lithium–arsenic neutral-atom pair in isolation, lowest-energy state found, μ > 0 for As(δ+) polarity by scalar-relativistic r2SCAN → dipole moment function μ(R) at R = 1.4 Å -2.13 D, dipole moment function μ(R) at R = 1.5 Å -3.72 D, dipole moment function μ(R) at R = 1.6 Å -3.98 D, dipole moment function μ(R) at R = 1.8 Å -4.56 D, dipole moment function μ(R) at R = 2 Å -5.91 D
nitrogen at the coincidence interface joining Ru(0001) to β-Si3N4(0001), Ru-site substitutional solute 0.2 Å off the interface plane, 1 solute per 1.58 nm², 25:3 surface-cell ratio, 30° in-plane rotation, Si3N4 under 2.6% and 2.6% strain by r2SCAN (remark: not checked against measurements; an idealized interface, with no sites tried inside the Si3N4; the solute relaxes over 1 Å off that site) → solute segregation energy, referenced to an interstitial site in bulk Ru (negative values favour segregation) -0.99 eV
gas-phase reaction MoOF4 + Si(OH)(OSiH3)3 → MoO(OH)F3 + SiF(OSiH3)3, second reactant: a molecular model of a lone silanol; surface modeled: silica by PBE0-D3(BJ)//ωB97X-D3(BJ) (remark: not checked against measurements) → enthalpy of reaction at 298 K -18.7 kJ/mol
low-density a-InGaZnO4 (ρ = 5.53 g/cm³), In atom (with a share of the trapped electrons; neighbours O at 2.08, 2.09 and 2.13 Å; nearest metal In at 2.81 Å; 4.34 Å from the defect) at interstitial H (charge -1; as a hydroxyl; nearest metals Zn at 2.3 Å, In at 2.5 Å, In at 2.6 Å, In at 3.0 Å and Ga at 3.5 Å) by LAK on r2SCAN geometries (remark: such values missed their lab check, which had only other elements; a learned potential made the glass; metals trap two of the electrons, and in HSE06 such forms are almost never as stable as charge +1; includes a lasting rearrangement of the glass) → QCC C_Q for In-115 -227 MHz, quadrupolar asymmetry 0.38
α-Ge, Te substitutional (TeGe), defects of charge +2 at 1 × 10²⁰ cm⁻³, no scattering by free electrons or holes by PBEsol (partly with r2SCAN force constants) + T-matrix and Boltzmann transport (remark: the same calculation in r2SCAN missed its lab check on dopants that give free carriers; from a small supercell, whose images affect the defect strongly; the host's gap nearly or wholly closes in this functional) → average rate of phonon scattering by defects at 0.5 THz from bond-stiffness changes alone 0.015 ns⁻¹, average rate of phonon scattering by defects at 1 THz from bond-stiffness changes alone 0.30 ns⁻¹, average rate of phonon scattering by defects at 1.5 THz from bond-stiffness changes alone 3.5 ns⁻¹, average rate of phonon scattering by defects at 2 THz from bond-stiffness changes alone 27 ns⁻¹, average rate of phonon scattering by defects at 3 THz from bond-stiffness changes alone 14 ns⁻¹, average rate of phonon scattering by defects at 4 THz from bond-stiffness changes alone 4.5 ns⁻¹
gaseous B(allyl)Cl2, name: (allyl)dichloroborane by r2SCAN-D4//ωB97X-D3(BJ) (remark: not checked against measurements) → IE_v 9.44 eV, ionization energy (adiabatic) 9.00 eV, AEA 0.53 eV, vertical detachment energy of the anion 2.70 eV
loss of one H atom from adsorbed (CH3)3CNH2 to the surface, forming (CH3)3CNH* and H*, on Al-terminated Al3Ta(110) by harmonic transition-state theory on rev-vdW-DF2 (remark: this method missed its lab check on barriers) → log10(kf/s⁻¹) at 200 °C 2.7, log10(kf/s⁻¹) at 300 °C 4.6, log10(kf/s⁻¹) at 400 °C 5.9, log10 of the reverse reaction rate per site in s⁻¹ at unit coverages and 300 °C 2.4, log10 of the probability of reaction per surface impingement from the gas at 300 °C -3.1
MoO(NH)(OH)Cl2 on β-Mo2N(001) with both Mo and N atoms in the terminating layer by RPBE//rev-vdW-DF2 (remark: the same calculation in rev-vdW-DF2 missed its lab check) → formation energy E_f with respect to solid molybdenum and gaseous HCl, NH3, H2O and H2 -3.86 eV
Σ31 (7-32)[11-2] symmetric tilt grain boundary in fcc Ir by RPBE (remark: the same calculation in r2SCAN missed its lab check) → grain boundary energy 1.555 J/m²
isolated Ru adatom on Rh(111) under 1.5% biaxial tensile strain by PBEsol (remark: the same calculation in r2SCAN+rVV10 missed its lab check on metal adatoms; functionals disagree on its spin) → Eb of the adatom relative to the free atom (negative = bound) -5.542 eV
SiMe2(NMe2)2 adsorbed on a free monolayer of WSe2, coverage 0.66 per nm², intact by r2SCAN+rVV10 (remark: not checked against measurements) → E_ads (negative for stable adsorption) -0.53 eV
dissociation step *Ir(CH2CHCH2)(CH2CHCH) → *Ir(CH2CHCH2) + *CH2CHCH on the (110) facet of IrAl terminated by both Al and Ir by rev-vdW-DF2 (remark: this method puts whole depositions too far uphill) → reaction energy with each species adsorbed separately 0.89 eV